Simulation summary

| Crystal | Space group | Functional | Remark | Result |
|---|---|---|---|---|
| MgCu3B | Pm-3m | r2SCAN | - | density of states within about 0.2 eV of the Fermi level 0.304 states/eV per atom; Drude plasma energy (mean over directions) 5.276 eV; resistivity times mean free path, ρλ (mean over directions) 12.95 10⁻¹⁶ Ω m² |
| Sc2RuCo3 | R-3m | WC | - | net moment 0.4 μB per atom |
| BaHgPH | P4/nmm, #129 | r2SCAN | - | volume 22 Å³ per atom |
| La$_4$Pt$_2$Cu$_5$Ag | Fmm2, #42 | WC | doubtful: it includes the strain energy of another functional's geometry | energy of mixing from La2PtCu3 and La2PtAg3 in the Pmm2 structure 4.438 meV/atom |